Computed values

cubic Cs₃BiF₆ (Fm3̄m, #225); DFT (PBE); formation energy: -2.6 eV/atom